Simulation summary

formula	symmetry	system	functional	remark	result
HfW₂CrN₂	No. 99	(110) slab, 6.4-Å-thick slab	GGA-PBEsol	doubtful: it includes the strain energy of another functional's geometry	surface energy 2.44 J/m2
BN	-	Sn_B in a sheet, in-plane εxx = εyy = +1.6%, 1/16 substitution	HSE06@PBE	doubtful	electron affinity 4.48 eV